## the reaction SiH2I2* → SiHI2* + H* on Co/Si-terminated CoSi(100) precovered with 13.7 Si per nm², 1.17 nm² cell
RPBE//rev-vdW-DF2 results
remark: not checked against measurements
reaction energy with each species adsorbed separately: -1.31 eV

## interstitial O near the interface of HfSiO4 on Si(001), 0.8 Å into the amorphous HfSiO4 from interface 2, the lower (001) face of Si against HfSiO4, bonded to 2 Hf at charge 0, bonded to 1 Hf + 1 Si at charge -2
HSE06 hybrid DFT results
remark: one site in one model; includes a wider rearrangement of the stack; the defect moves or rebonds away from this site; its depth differs with its charge; this method missed its lab check
thermodynamic transition level ε(0/-2) relative to the Si valence band maximum: 0.61 eV
(0/-2) charge transition level below the CBM of Si: 0.52 eV
thermodynamic transition level ε(0/-2) relative to the valence band maximum of amorphous HfSiO4: 3.87 eV
E_CBM(a-HfSiO4) − ε(0/-2): 2.03 eV

## a single Rh adatom at an A step (with a square microfacet) of Ni(111)
r2SCAN+rVV10 results
adsorption energy difference between the foot of the step and the terrace (step minus terrace, negative if the step is favored): -1.395 eV

## rhombohedral LaAlO3 in R-3c, interstitial Mo
HSE06 hybrid DFT results
remark: the guest may have taken a host atom's site
d_NN(Mo–O) at q = +6: 1.79 Å
d_NN(Mo–O) at q = +5: 1.88 Å
d_NN(Mo–O) at q = +4: 1.93 Å

## clean W(110) surface, one impact of a neutral 50 eV Ar atom, incident angle 55° (0° = normal), undeflected path 1.26 Å from one W and 1.01 Å from a second, both in the topmost layer, sample at 0 K
r2SCAN molecular dynamics results
remark: one trajectory, not a mean
kinetic energy of the reflected argon atom: 38.83 eV
scattered Ar energy normalized to its incident energy: 77.7 %
off-normal exit angle of the reflected Ar projectile: 35 deg
deflection angle of the reflected Ar from its incoming direction: 91 deg

## cubic ordered Mg0.75Cd0.25Te in P-43m, no. 215, B_Te center, ordered alloy, under the most favorable growth conditions for the defect, Δμ_B = -0.04 eV and Δμ_Te = -1.03 eV relative to the elemental phases
r2SCAN+rVV10 with HSE06 band edges results
remark: an unsure finite-size correction; not checked against measurements
ΔE_f(q = +4) with the Fermi energy at the VBM: 3.13 eV
ΔE_f(q = -3) with the Fermi energy at the VBM: 11.89 eV

## amorphous InGaO_x (In/Ga = 1/5), H atom (neighbours Ga at 1.66 Å (which has 4 O), Ga at 1.99 Å (4 O); nearest O at 2.37 and 2.43 Å) at an O vacancy holding one H (charge 0; as H on metal; the missing O was bonded to 4 Ga; nearest metals Ga at 1.9 Å, Ga at 2.1 Å, Ga at 2.5 Å, Ga at 2.5 Å and Ga at 2.6 Å)
HSE06 on r2SCAN geometries results
remark: not checked against measurements; a learned potential made the glass; it may ionize in a larger cell; this form is never the stable one in HSE06
¹H isotropic hyperfine coupling constant: 90 MHz
A_min(¹H) (hyperfine principal value of smallest magnitude): 86.0 MHz
principal value of A(¹H) with the second-largest magnitude: 87.0 MHz
¹H A-tensor principal value (largest by absolute value): 96.0 MHz

## gas-phase dissociation Zr(NCO)(NMe2)3⁻ → Zr(NCO)(NMe2)2⁻ + NMe2
ωB97M-V//ωB97X-D3(BJ) results
remark: not checked against measurements
D(0 K): 3.42 eV

## the reaction Rh(EtCp)(cod)* → Rh(cyclo[CH2CH2CHCHCH2CHCHCH])(EtCp)* + H* on Rh(111) precovered with 10.2 H per nm², 1.57 nm² cell, cod: 1,5-cyclooctadiene
harmonic transition-state theory on optB88-vdW//rev-vdW-DF2 results
remark: the same calculation in rev-vdW-DF2 missed its lab check on clean surfaces' barriers; any barrier to entering the layer is left out; may be too fast, as any rise to the separated fragments isn't counted
log10 γ (reaction probability per gas-phase collision with the surface, no blocking by the layer, 300 °C): 0.0

## single Cr adatom on 4H-SiC(0001), with one H on each top Si atom
transition-state theory on PBEsol with r2SCAN+rVV10's prefactor results
remark: the same calculation in r2SCAN+rVV10 missed its lab check on barriers; only a scale, as the barrier is under 3 kT
site-to-site jump frequency per path along the easiest direction at 250 °C: 1.1e+11 s⁻¹
site-to-site jump frequency per path along the easiest direction at 400 °C: 1.8e+11 s⁻¹

## Zn_Hf in free-standing monolayer 1T-HfS2
HSE06 hybrid DFT results
remark: one charge is never the lowest in HSE06 (negative U); such values missed their lab check
(+1/+2) CTL above the VBM: 0.65 eV
(+1/+2) CTL below the CBM: 1.53 eV
ε(+2/+1) − E_vac: -6.41 eV
(0/+1) CTL above the VBM: 0.10 eV
(0/+1) CTL below the CBM: 2.08 eV
ε(+1/0) − E_vac: -6.96 eV

## wz-AlN with Hf and compensating vacancies on 6.25% and 2.08% of the cation lattice sites, respectively, (0001) film, equibiaxial strain +2%, one SQS realization (Al44Hf3N48), lowest unconstrained path found for polarization switching in 48 f.u.
DFT-LDA results
remark: not checked against measurements
ΔE_sw (switching barrier): 70.7 meV per formula unit

## Al(EtCp) adsorbed on Al-terminated NiAl(100)
RPBE//rev-vdW-DF2 results
remark: the same calculation in rev-vdW-DF2 missed its lab check; an adsorbate's ring lies on the surface, and has nearly left its metal
chemisorption or physisorption energy (negative if bound): -1.12 eV
E_form (ref. Al(s), CH4(g), H2(g)): 7.59 eV

## gaseous Mo(iPrCp), name: (isopropylcyclopentadienyl)molybdenum
G0W0@ωB97X-D3(BJ)//ωB97X-D3(BJ) results
remark: not checked against measurements
binding energy of occupied level 25 counted down from the HOMO, degenerate levels counted once: 24.9 eV
binding energy of occupied level 26 counted down from the HOMO, degenerate levels counted once: 26.5 eV

## a free-standing (100) film of 5 cation layers cut from antipolar orthorhombic (Pbca) HfO2, indexed on a 10.0 × 5.2 × 5.0 Å cell, bare
r2SCAN on r2SCAN+rVV10 geometries results
remark: not checked against measurements; it may have no barrier to the lower form; only metastable
surface formation energy (mean of both faces): 2.18 J/m2
E_rel (reference: bulk monoclinic P21/c): 758.2 meV per cation
absolute value of the vacuum-level discontinuity across the film: 0.23 eV

## interstitial hydrogen in amorphous tin zinc oxide (Sn:Zn = 2:1)
r2SCAN meta-GGA results
remark: a learned potential made the glass; not checked against measurements; leaves out levels buried in the valence band; some of its traps are shallow in r2SCAN, and may ionise in a larger cell
standard deviation over sites of the occupied Kohn-Sham defect level, charge -1, hydroxyl beside two trapped electrons: 0.49 eV

## reaction Ru(CH2CHCH2)2(cod)* → Ru(CH2CHCH2)2* + cod* on Ru(0001) precovered with 1.9 CH2CHCH2 per nm², 1.59 nm² cell, cod: 1,5-cyclooctadiene
rev-vdW-DF2 results
remark: this method missed its lab check on clean surfaces' barriers; DFT didn't follow the whole path; the saddle is mainly another motion than the bond's breaking
forward barrier E_a,fwd, referenced to the adsorbed reactant: 2.06 eV
transition-state energy relative to the gas-phase reactant: 0.77 eV

## molecule of H2 occupying an interstice in an amorphous oxide of In and Ga in the atomic ratio 1:2, mean over sites beside voids
r2SCAN + transition-state theory results
remark: a learned potential made the glass; not checked against measurements
lg of the lowest-barrier H2 hop rate in s⁻¹ at 100 °C and charge 0: -0.6
lg of the lowest-barrier H2 hop rate in s⁻¹ at 250 °C and charge 0: 3.1
lg of the lowest-barrier H2 hop rate in s⁻¹ at 400 °C and charge 0: 5.1

## hexagonal TiB2 in P6/mmm, no. 191, Rh diffusion by exchange with a vacancy, at a Ti lattice site with a paired Ti vacancy, rich limits bounded by the pure elements or by spontaneously forming vacancies, no competing compounds included
r2SCAN meta-GGA results
remark: this method missed its lab check; may not be converged with the cell's size; diffusion in real samples may be far faster
Ti-rich activation energy for diffusion via equilibrium vacancies: 9.99 eV
B-rich activation energy for diffusion via equilibrium vacancies: 6.62 eV

## amorphous InZnO_x (In/Zn = 5/1), Zn atom (bonded to 4 O at 1.94 to 2.05 Å), quenched, defect-free, sample ID 6
r2SCAN meta-GGA results
remark: such values missed their lab check; a learned potential made the glass
nuclear quadrupole coupling constant C_Q of ⁶⁷Zn: -20.8 MHz
electric field gradient asymmetry parameter: 0.44

## Ga vacancy near the pseudomorphic Al0.5Ga0.5N/GaN(0001) interface, Al0.5Ga0.5N side of interface 2, which is the N-polar (000-1) face of GaN, 3.5 Å in, 4 N nearest neighbours
TASK results
remark: one site in one model; a metastable level in HSE06; the defect moves or rebonds away from this site; the same calculation in HSE06 missed its lab check
+3/+2 CTL relative to the GaN VBM: 0.26 eV

## gaseous ClO3F, name: fluorotrioxochlorine
binary-encounter-Bethe (BEB) theory on G0W0 levels//ωB97X-D3(BJ) results
remark: not checked against measurements
electron-impact TICS at 200 eV: 6.81 Å²
electron-impact TICS at 500 eV: 4.43 Å²
electron-impact TICS at 1000 eV: 2.80 Å²

## initially bare α-MoO3(010), after replacing 3.1 O per nm² by S, surface area of 1.29 nm² per cell
rev-vdW-DF2//r2SCAN+rVV10 results
remark: the slab may be too thin
ΔV_vac relative to the unmodified surface, referenced to the bulk-like potential in the slab interior: -0.63 eV

## the gas-phase ion-pair formation e⁻ + VHEt3 → VEt3⁺ (rearranged) + H⁻ + e⁻
B2GP-PLYP-D3(BJ)//ωB97X-D3(BJ) results
remark: not checked against measurements; spin-contaminated
0 K thermochemical threshold energy: 7.86 eV

## gas-phase dissociation Cu(acac)(py) → Cu(py) + acac, acac: acetylacetonato, py: pyridine
r2SCAN-D4//ωB97X-D3(BJ) results
remark: not checked against measurements
bond dissociation energy (BDE) at 0 K: 4.16 eV

## amorphous InGaO_x (In/Ga = 3/1), O atom (neighbours Ga at 1.86 Å (which has 4 O), In at 2.23 Å (5 O), In at 2.26 Å (6 O), In at 2.59 Å (6 O); 2.4 Å from the defect) at an O vacancy (charge +2; the missing O was bonded to 3 In and 1 Ga; nearest metals In at 1.9 Å, In at 2.2 Å, Ga at 2.4 Å, In at 2.6 Å and In at 3.3 Å)
HSE06 ΔSCF on r2SCAN geometries results
remark: not checked against measurements; a learned potential made the glass; without the cell's charged background, about 0.2 eV higher per unit of positive charge
core-electron binding energy shift ΔCEBE of O 1s from the O mean in the defect-free film: 0.80 eV

## gaseous NiH(iPr-amd)⁺, quartet, cation of: (N,N'-diisopropylacetamidinato)hydridonickel
r2SCAN-D4//ωB97X-D3(BJ) results
remark: the doublet is spin-contaminated, so the true gap may differ much; a ground state's spin is unsure
electronic energy of the doublet relative to the quartet: -0.05 eV

## amorphous indium gallium zinc oxide with an atomic ratio of In:Ga:Zn = 1:3:6, Ga atom (neighbours O at 1.87, 1.89, 1.93, 1.99 and 2.01 Å; nearest metal Zn at 2.80 Å; 3.84 Å from the defect) at an O vacancy holding one H (charge 0; as H on metal; the missing O was bonded to 2 Ga and 1 Zn; nearest metals Ga at 1.7 Å, Zn at 2.0 Å, Ga at 2.3 Å, Zn at 3.2 Å and Ga at 3.3 Å)
LAK on r2SCAN geometries results
remark: a learned potential made the glass; this form is never the stable one in HSE06
spin-up minus spin-down s-electron count in the atomic PAW sphere: 0.004 electrons
on-site p spin magnetisation within the PAW radius: 0.004 electrons
d spin density integrated over the atom's PAW sphere: 0.001 electrons

## InGaZnO4 in the amorphous state, O atom (bonded to 1 In, 1 Ga and 2 Zn; 3.17 Å from the defect) at an O vacancy with one H 4.0 Å away (charge -1; as H on metal; the missing O was bonded to 1 In, 1 Ga and 1 Zn; the metals nearest to the vacant site are Ga at 1.4 Å, In at 1.7 Å, Zn at 2.2 Å, Zn at 3.3 Å and In at 3.5 Å)
LAK on r2SCAN geometries results
remark: such values missed their lab check; a learned potential made the glass; metals trap two of the electrons, and in HSE06 such forms are almost never as stable as charge +1
oxygen-17 quadrupolar coupling C_Q: 3.11 MHz

## zinc-blende SiGe in F-43m, Ni on Si's site, an ordered alloy, charge +1, spin 1/2, about C3v symmetry, nucleus: Ni with 4 Ge at 2.31 to 2.35 Å, part of the defect and with the most spin
PBEsol on HSE06 geometries results
remark: transition-metal guests' couplings missed their lab check; sensitive to the k-mesh; much of the isotropic part may be the PAW potential's error; rough, as it's sensitive to the k-mesh; the orbital term is left out, and may be large
⁶¹Ni isotropic hyperfine coupling constant a_iso: 6.13 MHz

## gas-phase ligand-exchange reaction Sn(CH3)3Cl + Al(CH3)3 → Sn(CH3)4 + Al(CH3)2Cl
ωB97X-D3(BJ) results
d(Sn-Cl) for the reacting bond of reactant 1: 2.35 Å
Mayer bond order (MBO) of the reactive Sn–Cl bond in the first reactant: 0.91
net charge on the Sn atom in reactant 1 by Hirshfeld partitioning: 0.54 e
length of the aluminum–carbon bond that reacts in the second reactant: 1.96 Å
MBO(Al–C) for the reacting bond in the second reactant: 1.05
net atomic charge of Al in the second reactant from Hirshfeld analysis: 0.59 e

## Ga2O3 in the amorphous state, O atom (bonded to 3 Ga at 1.86 to 1.89 Å), quenched, defect-free, sample ID 8
HSE06 on r2SCAN geometries results
remark: such values missed their lab check; a learned potential made the glass
oxygen-17 quadrupolar coupling C_Q: 5.89 MHz